Calculated properties

crystal, symmetry, case, theory, result
BaIrRhP2, I-4m2, -, PBEsol, density of states within about 0.2 eV of the Fermi level 0.521 states/eV per atom; shear modulus (Hill average) 56.39 GPa; Young's modulus (Hill average) 143.5 GPa; elastic constant C11 227.4 GPa; elastic constant C12 102.9 GPa; elastic constant C13 55.71 GPa
Ga2Sc4N, "I4/mmm, no. 139", on the lattice of Y4Ga2N, vdW-DF2, density of states within about 0.2 eV of the Fermi level 0.722 states/eV per atom